dhcp FeH by r2SCAN meta-GGA -> E_form 0.07 eV/atom
tetragonal W4Mo (I4/m) by r2SCAN meta-GGA -> E_form 0.00 eV/atom
Li15Cu8Si6 (P-3) by BEEF-vdW -> E_form -0.14 eV/atom
tetragonal LuPbBi (P4/nmm) by r2SCAN+rVV10 -> E_form -0.44 eV/atom
Na2Sr2Hg (I4/mmm) by DFT (PBEsol) -> E_form -0.25 eV/atom
tetragonal AgCuI2 (P-4m2) by r2SCAN meta-GGA -> E_form -0.24 eV/atom
tetragonal ZrMo5Tc6 (P4/mmm) by r2SCAN meta-GGA -> E_form -0.03 eV/atom
B3 BeTe by HSE06 hybrid DFT -> E_form -0.50 eV/atom
elpasolite Rb2NaGaF6 by r2SCAN meta-GGA -> E_form -3.09 eV/atom
orthorhombic HfIr (Cmcm) by r2SCAN meta-GGA -> E_form -1.00 eV/atom; vs expt.: HfIr (phase not stated): formation enthalpy -196.1 kJ/mol (crystal structure not reported)
tetragonal LiPdH2 (I41/amd) by r2SCAN meta-GGA -> E_form -0.39 eV/atom
orthorhombic Sc2Ni2Sn (Immm) by r2SCAN meta-GGA -> E_form -0.57 eV/atom